Ga2MgGeN4 (No. 121) by PET-OMat-S (machine-learned potential) -> V/N 11.9 Å3/atom
NiCoRu (No. 12) by DFT-PBEsol -> V/N 11.4 Å3/atom
CdCaBaSb2 (No. 36) by DFT-PBEsol -> V/N 32.0 Å3/atom
SnHfLi4Na4O8 (No. 2) by DFT (r2SCAN) -> V/N 11.8 Å3/atom
Y2PdGa (P4/mmm) by DFT (r2SCAN) -> V/N 22.1 Å3/atom
Ta2ZnBr5Cl (Cm) by r2SCAN+D3(BJ) -> V/N 23.6 Å3/atom
Ni3Co3Fe (No. 107) by DFT (r2SCAN) -> V/N 10.8 Å3/atom
ordered Ba0.5Sr0.5LaNiO4 (No. 38) by PET-OMAD-S (machine-learned potential) -> V/N 13.2 Å3/atom
PtCu4Ga (P-3m1) by DFT (r2SCAN) -> V/N 12.7 Å3/atom
CoPd3 (I4/mmm) by MEAM (force field) -> V/N 13.6 Å3/atom
ordered ZrPtTe1.5Se2.5 (No. 6) by r2SCAN+rVV10 -> V/N 25.6 Å3/atom
PdIrTa10 (No. 2) by MS0 -> V/N 16.9 Å3/atom
K2CsAsO4 (No. 121) by DFT-PBEsol -> V/N 19.9 Å3/atom
ZrVCN (No. 166) by DFT-PBEsol -> V/N 10.4 Å3/atom
ordered NaIn0.5Ga0.5Se2 (No. 82) by PET-OMat-S (machine-learned potential) -> V/N 29.7 Å3/atom
Hg3SnSe4 (No. 31) by DFT (r2SCAN) -> V/N 31.3 Å3/atom
Y2Ba2O5 (No. 12) by hybrid DFT (HSE06) -> V/N 17.3 Å3/atom
ordered K0.5Na0.5RuO3 (No. 15) by MACE-MPA-0 (machine-learned potential) (remark: not the ground state; doubtful: it relaxed to a cell whose proportions differ from the given one's by over 8%) -> V/N 18.5 Å3/atom
AlZnAsSe (No. 160) by DFT (r2SCAN) -> V/N 22.8 Å3/atom
W3BaSe3 (No. 176) by PET-MAD-S 1.6 (machine-learned potential) -> V/N 22.8 Å3/atom
Al2GeO5 (No. 63) by hybrid DFT (HSE06) -> V/N 9.8 Å3/atom
Sc2MgGe2 (No. 127) by DFT-PBEsol -> V/N 18.9 Å3/atom
Sc2Ti3Mn3P4 (Pmm2) by DFT-PBEsol -> V/N 14.0 Å3/atom
Ni2Co4FeHf2 (No. 5) by MACE-MPA-0 (machine-learned potential) -> V/N 13.0 Å3/atom